glassy TiSi2O6, one HCl molecule, static structure, most stable location in one simulation box, center-to-nearest-atom distance in undisturbed glass: 2.96 Å, shortest contact: H···O 2.02 Å; r2SCAN+rVV10 (remark: a learned potential made the glass; for the intact gas, which may also react with the glass); harmonic wavenumber of the guest with the glass held still (highest mode): 2800 cm-1; harmonic wavenumber of the guest with the glass held still (2nd highest mode): 410 cm-1; harmonic wavenumber of the guest with the glass held still (3rd highest mode): 340 cm-1; harmonic wavenumber of the guest with the glass held still (4th highest mode): 110 cm-1; harmonic wavenumber of the guest with the glass held still (5th highest mode): 80 cm-1; harmonic wavenumber of the guest with the glass held still (6th highest mode): 40 cm-1